Computed values

## ICl₃ in P1̄, at 1 GPa
mTASK results
remark: doubtful
mean electron mass: 0.80 electron masses

## WS2 in P-6m2
HSE06+D3 results
mean electron mass: 0.53 electron masses

## Y₂Si₂O₇ in Fd3̄m, +1% uniaxial strain along [110]
PBEsol results
remark: doubtful
mean electron mass: 1.26 electron masses

## Ga₄Al₃N₂As₅ in Imm2
TASK results
mean electron mass: 0.15 electron masses

## WMo₃S₆Se₂ in Imm2, at 1 GPa
GFN1-xTB (tight binding) results
remark: doubtful: it relaxed to a cell whose proportions differ from the given one's by over 8%
mean electron mass: 0.84 electron masses

## Zn2HfZrN4 in P2/m
HSE06 results
remark: doubtful
mean electron mass: 0.53 electron masses

## orthorhombic CHN in Imm2
GLLB-SC results
mean electron mass: 1.20 electron masses

## SiO2 in P6322, -0.8% uniaxial strain along [0001]
TASK results
mean electron mass: 0.59 electron masses
experiment: SiO2 (amorphous): electron mass = 0.5 m_e (film, tunnelling effective mass, thermally grown thin oxide, Fowler-Nordheim tunnelling)